Calculated properties

At the DFT-LDA level, ReOsB4 (space group Pmma, orthorhombic) shows a depth of absorption at 30.4 nm by TDDFT of 32.5 nm, a depth of absorption at 58.4 nm by TDDFT of 5.4 nm, a reflectance at 30.4 nm by TDDFT of 1.23 % and a reflectance at 58.4 nm by TDDFT of 40.9 %. According to DFT-LDA, Os2AlSi (space group Fm-3m, cubic) has a depth of absorption at 30.4 nm by TDDFT of 31.6 nm, a depth of absorption at 58.4 nm by TDDFT of 6.9 nm, a reflectance at 30.4 nm by TDDFT of 0.98 % and a reflectance at 58.4 nm by TDDFT of 37.5 %. At the DFT-LDA level, MoB3 (space group R-3m, rhombohedral) shows a depth of absorption at 30.4 nm by TDDFT of 14.0 nm, a depth of absorption at 58.4 nm by TDDFT of 6.6 nm, a reflectance at 30.4 nm by TDDFT of 1.17 % and a reflectance at 58.4 nm by TDDFT of 34.4 %. According to DFT-LDA, AgHg2AlS4 (space group I-42m, tetragonal) has a depth of absorption at 30.4 nm by TDDFT of 24.9 nm, a depth of absorption at 58.4 nm by TDDFT of 16.5 nm, a reflectance at 30.4 nm by TDDFT of 0.37 %, a reflectance at 58.4 nm by TDDFT of 4.2 % and a depth of absorption at 30.4 nm over that at 58.4 nm of 1.5. At the DFT-LDA level, Li3AlBr6 (space group R3, rhombohedral) shows a depth of absorption at 30.4 nm by TDDFT of 132.3 nm, a depth of absorption at 58.4 nm by TDDFT of 16.1 nm, a reflectance at 30.4 nm by TDDFT of 0.34 %, a reflectance at 58.4 nm by TDDFT of 6.4 % and a depth of absorption at 30.4 nm over that at 58.4 nm of 8.2. At the r2SCAN meta-GGA level, ThUOs4 (space group F-43m) shows a depth of absorption at 30.4 nm by TDDFT of 20.2 nm, a depth of absorption at 58.4 nm by TDDFT of 5.0 nm, a reflectance at 30.4 nm by TDDFT of 1.94 % and a reflectance at 58.4 nm by TDDFT of 21.9 %. At the DFT-LDA level, Li2Se (space group P42/mnm, tetragonal) shows a depth of absorption at 30.4 nm by TDDFT of 674.6 nm, a depth of absorption at 58.4 nm by TDDFT of 44.2 nm, a reflectance at 30.4 nm by TDDFT of 0.04 %, a reflectance at 58.4 nm by TDDFT of 2.0 % and a depth of absorption at 30.4 nm over that at 58.4 nm of 15.3. At the DFT-LDA level, K2WCl6 (space group I4/mmm, tetragonal) shows a depth of absorption at 30.4 nm by TDDFT of 50.0 nm, a depth of absorption at 58.4 nm by TDDFT of 9.4 nm, a reflectance at 30.4 nm by TDDFT of 0.39 %, a reflectance at 58.4 nm by TDDFT of 8.4 % and a depth of absorption at 30.4 nm over that at 58.4 nm of 5.3. At the r2SCAN meta-GGA level, ZrTi3C4 (space group Pm-3m) shows a depth of absorption at 30.4 nm by TDDFT of 9.3 nm, a depth of absorption at 58.4 nm by TDDFT of 6.9 nm, a reflectance at 30.4 nm by TDDFT of 1.84 % and a reflectance at 58.4 nm by TDDFT of 26.6 %. At the DFT-LDA level, NaOsCl6 (space group R-3, rhombohedral) shows a depth of absorption at 30.4 nm by TDDFT of 90.6 nm, a depth of absorption at 58.4 nm by TDDFT of 9.9 nm, a reflectance at 30.4 nm by TDDFT of 0.31 %, a reflectance at 58.4 nm by TDDFT of 10.1 % and a depth of absorption at 30.4 nm over that at 58.4 nm of 9.2. According to DFT-LDA, VMoPt (space group P4/mmm, tetragonal) has a depth of absorption at 30.4 nm by TDDFT of 7.8 nm, a depth of absorption at 58.4 nm by TDDFT of 5.7 nm, a reflectance at 30.4 nm by TDDFT of 2.46 % and a reflectance at 58.4 nm by TDDFT of 22.6 %. According to DFT-LDA, VMo7 (space group Im-3m, cubic) has a depth of absorption at 30.4 nm by TDDFT of 5.1 nm, a depth of absorption at 58.4 nm by TDDFT of 6.3 nm, a reflectance at 30.4 nm by TDDFT of 5.41 % and a reflectance at 58.4 nm by TDDFT of 32.9 %. At the DFT-LDA level, NiTi3S6 (space group R-3) shows a depth of absorption at 30.4 nm by TDDFT of 15.5 nm, a depth of absorption at 58.4 nm by TDDFT of 11.2 nm, a reflectance at 30.4 nm by TDDFT of 0.80 %, a reflectance at 58.4 nm by TDDFT of 21.4 % and a depth of absorption at 30.4 nm over that at 58.4 nm of 1.4. According to DFT-LDA, MgRh6P4 (space group P-6m2, hexagonal) has a depth of absorption at 30.4 nm by TDDFT of 16.7 nm, a depth of absorption at 58.4 nm by TDDFT of 7.3 nm, a reflectance at 30.4 nm by TDDFT of 1.09 % and a reflectance at 58.4 nm by TDDFT of 21.3 %. According to DFT-LDA, Cs2MgGeCl6 (space group Fm-3m, cubic) has a depth of absorption at 30.4 nm by TDDFT of 129.0 nm, a depth of absorption at 58.4 nm by TDDFT of 11.7 nm, a reflectance at 30.4 nm by TDDFT of 0.35 %, a reflectance at 58.4 nm by TDDFT of 12.4 % and a depth of absorption at 30.4 nm over that at 58.4 nm of 11.0. According to r2SCAN meta-GGA, IrPtBe2 (space group Fm-3m, cubic) has a depth of absorption at 30.4 nm by TDDFT of 21.4 nm, a depth of absorption at 58.4 nm by TDDFT of 5.5 nm, a reflectance at 30.4 nm by TDDFT of 1.38 % and a reflectance at 58.4 nm by TDDFT of 29.2 %. According to DFT-LDA, cubic K2LiAlH6 has a depth of absorption at 30.4 nm by TDDFT of 60.5 nm, a depth of absorption at 58.4 nm by TDDFT of 25.0 nm, a reflectance at 30.4 nm by TDDFT of 0.51 %, a reflectance at 58.4 nm by TDDFT of 1.4 % and a depth of absorption at 30.4 nm over that at 58.4 nm of 2.4. According to r2SCAN meta-GGA, Os2B3 (space group P63/mmc, hexagonal) has a depth of absorption at 30.4 nm by TDDFT of 23.3 nm, a depth of absorption at 58.4 nm by TDDFT of 4.8 nm, a reflectance at 30.4 nm by TDDFT of 1.77 % and a reflectance at 58.4 nm by TDDFT of 43.9 %. According to DFT-LDA, Cs2WCl6 (space group I4/mmm, tetragonal) has a depth of absorption at 30.4 nm by TDDFT of 75.4 nm, a depth of absorption at 58.4 nm by TDDFT of 10.1 nm, a reflectance at 30.4 nm by TDDFT of 0.28 %, a reflectance at 58.4 nm by TDDFT of 12.7 % and a depth of absorption at 30.4 nm over that at 58.4 nm of 7.4. According to DFT-LDA, Li5S2Cl (space group R3m, rhombohedral) has a depth of absorption at 30.4 nm by TDDFT of 636.4 nm, a depth of absorption at 58.4 nm by TDDFT of 23.2 nm, a reflectance at 30.4 nm by TDDFT of 0.10 %, a reflectance at 58.4 nm by TDDFT of 4.5 % and a depth of absorption at 30.4 nm over that at 58.4 nm of 27.4. At the DFT-LDA level, Mo4C3 (space group P-6m2, hexagonal) shows a depth of absorption at 30.4 nm by TDDFT of 8.1 nm, a depth of absorption at 58.4 nm by TDDFT of 5.8 nm, a reflectance at 30.4 nm by TDDFT of 2.19 % and a reflectance at 58.4 nm by TDDFT of 28.3 %. According to DFT-LDA, OsAl2 (space group I4/mmm) has a depth of absorption at 30.4 nm by TDDFT of 37.8 nm, a depth of absorption at 58.4 nm by TDDFT of 16.5 nm, a reflectance at 30.4 nm by TDDFT of 0.47 % and a reflectance at 58.4 nm by TDDFT of 17.8 %. At the DFT-LDA level, GdAsP4 (space group P21/m) shows a depth of absorption at 30.4 nm by TDDFT of 50.4 nm, a depth of absorption at 58.4 nm by TDDFT of 27.9 nm, a reflectance at 30.4 nm by TDDFT of 0.42 %, a reflectance at 58.4 nm by TDDFT of 5.2 % and a depth of absorption at 30.4 nm over that at 58.4 nm of 1.8. According to DFT-LDA, BaBeS2 (space group I-42d) has a depth of absorption at 30.4 nm by TDDFT of 101.1 nm, a depth of absorption at 58.4 nm by TDDFT of 8.9 nm, a reflectance at 30.4 nm by TDDFT of 0.52 %, a reflectance at 58.4 nm by TDDFT of 12.9 % and a depth of absorption at 30.4 nm over that at 58.4 nm of 11.3. At the DFT-LDA level, ReIrB4 (space group P-6m2, hexagonal) shows a depth of absorption at 30.4 nm by TDDFT of 25.2 nm, a depth of absorption at 58.4 nm by TDDFT of 5.7 nm, a reflectance at 30.4 nm by TDDFT of 1.27 % and a reflectance at 58.4 nm by TDDFT of 39.8 %. According to DFT-LDA, orthorhombic BaCl2 (space group Pnma, orthorhombic) has a depth of absorption at 30.4 nm by TDDFT of 90.7 nm, a depth of absorption at 58.4 nm by TDDFT of 6.3 nm, a reflectance at 30.4 nm by TDDFT of 0.59 %, a reflectance at 58.4 nm by TDDFT of 19.4 % and a depth of absorption at 30.4 nm over that at 58.4 nm of 14.3. According to DFT-LDA, Li4S (space group I41/amd, tetragonal) has a depth of absorption at 30.4 nm by TDDFT of 1057.8 nm, a depth of absorption at 58.4 nm by TDDFT of 53.5 nm, a reflectance at 30.4 nm by TDDFT of 0.02 %, a reflectance at 58.4 nm by TDDFT of 1.4 % and a depth of absorption at 30.4 nm over that at 58.4 nm of 19.8. According to DFT-LDA, Gd2Re2B2C (space group C2/m, monoclinic) has a depth of absorption at 30.4 nm by TDDFT of 22.0 nm, a depth of absorption at 58.4 nm by TDDFT of 9.8 nm, a reflectance at 30.4 nm by TDDFT of 0.87 % and a reflectance at 58.4 nm by TDDFT of 7.2 %. At the DFT-LDA level, Li2CrCl6 (space group P312, trigonal) shows a depth of absorption at 30.4 nm by TDDFT of 216.9 nm, a depth of absorption at 58.4 nm by TDDFT of 9.3 nm, a reflectance at 30.4 nm by TDDFT of 0.32 %, a reflectance at 58.4 nm by TDDFT of 11.1 % and a depth of absorption at 30.4 nm over that at 58.4 nm of 23.3. At the r2SCAN meta-GGA level, SrAl2Sb2O7 (space group R32, rhombohedral) shows a depth of absorption at 30.4 nm by TDDFT of 28.5 nm, a depth of absorption at 58.4 nm by TDDFT of 12.8 nm, a reflectance at 30.4 nm by TDDFT of 0.48 % and a reflectance at 58.4 nm by TDDFT of 4.9 %. According to DFT-LDA, Re3AlSi3B2 (space group Amm2, orthorhombic) has a depth of absorption at 30.4 nm by TDDFT of 64.3 nm, a depth of absorption at 58.4 nm by TDDFT of 8.9 nm, a reflectance at 30.4 nm by TDDFT of 0.44 % and a reflectance at 58.4 nm by TDDFT of 40.0 %.